Calculated properties

Crystal; Symmetry; System; Method; Remark; Result
Li3Ga; Fm-3m; -; DFT (r2SCAN); doubtful; "mean NN distance 2.732 Å; a-axis length 6.308 Å; ⟨dNN⟩ (Li site, 8-fold coordination) 2.732 Å"
Pt₂NiPdO₈; P1̄; -; r2SCAN+rVV10; doubtful; electron effective mass 1.85 m_e
GeSiO₄; P4̄2₁m; (001) biaxial strain, ε = +0.8%; HSE06@PBE; -; computed Eg^dir 4.993 eV
Ti₂Pd₃Au₄; C2/m; constrained to the Hf₂Pd₃Au₄ lattice; DFT (r2SCAN); -; "mean NN distance 2.765 Å; ⟨dNN⟩ (Ti site, 12-fold coordination) 2.875 Å"
Ti₂PdNi₃Al₂; P3m1; [11̄00] axis strained uniaxially by -2%; PET-OMAD-S (machine-learned potential); -; "E_strained − E_unstrained 3.164 meV/atom; uniaxial stress (+ tensile, − compressive) -3.772 GPa"
Sc5SiSeS3; Cm; -; hybrid DFT (HSE06); -; DOS within ~0.2 eV of EF 0.360 states/eV per atom
TiNi₅As; P4/mmm; -; DFT (r2SCAN); -; mean atomic volume 12.3 Å^3/atom
Pt₆ZnSb; P4/mmm; (001) biaxial strain, ε = +1.2%; PET-OMat-S (machine-learned potential); -; "E_strained − E_unstrained 2.489 meV/atom; average in-plane stress (σxx + σyy)/2 (tensile > 0) 1.990 GPa"
PdPt₅; C2/m; [010] axis strained uniaxially by -0.75%; CHGNet 0.3.0 (machine-learned potential); -; "E_strained − E_unstrained 0.246 meV/atom; uniaxial stress (+ tensile, − compressive) -0.754 GPa"
Ga₅AlN₄P₂; R3; -; PET-OMAD-S (machine-learned potential); -; "elastic tensor component C44 59.90 GPa; Poisson's ratio νH in the Hill approximation 0.260; empirical Vickers hardness estimate 10.93 GPa; isotropic aggregate VP 6.720 km s⁻¹; polycrystalline shear wave velocity 3.829 km s⁻¹; Debye temperature from elastic constants 527.8 K"
Fe₃InCd₂; P4/mmm; -; DFT (r2SCAN); -; total magnetic moment per atom 1.39 Bohr magnetons per atom
Zr3PtS6Se2; P3m1; -1.5% biaxial strain in the (0001) plane; B3PW91; doubtful: the step to a band edge, which was taken from another method's bands, may not hold here; computed E_gap 1.31 eV